Computed values

At the r2SCAN linear response level, cubic double perovskite CrO6RuSr2 (transition: Curie) shows a linear-response Curie–Weiss temperature Θ_CW of -901 K and a magnon band width W_mag (linear-response method) of 173 meV.
According to r2SCAN meta-GGA, AsBaFZn (space group P4/nmm) has a ρ of 5.75 g/cm^3, an energy above the lowest-energy combination of other phases of -25 meV per atom and a crystal binding energy relative to isolated atoms of 3.93 eV per atom.
At the r2SCAN meta-GGA level, B3La3Na2O10 (space group Cm) shows a ρ of 4.33 g/cm^3, an energy above the lowest-energy combination of other phases of 63 meV per atom and a crystal binding energy relative to isolated atoms of 6.41 eV per atom.
At the r2SCAN+U level, Ni5O8 (space group C2/c) shows a formation energy of -0.86 eV per atom.
At the HSEsol level, HfLuO4Rb (space group Pmc2_1) shows a volume of 14.0 Å^3/atom.
At the PBE+U level, MnMo2O7 (space group R-3) shows a ρ of 2.71 g/cm^3.
According to r2SCAN meta-GGA, Ba2MoO6Sr (space group Fm-3m) has a net spin moment of 0.00 μ_B/atom.
According to r2SCAN meta-GGA, Na2TeO3 (space group P63) has a ρ of 4.16 g/cm^3 and a crystal binding energy relative to isolated atoms of 3.73 eV per atom.